First-principles data

formula & functional & remark & adsorption energy relative to the free atom (negative = bound) [eV] \\
\hline
a single Ag adatom on Cu(100) under 3% of biaxial compression & r2SCAN+rVV10 & this method missed its lab check on metal adatoms & -2.842 \\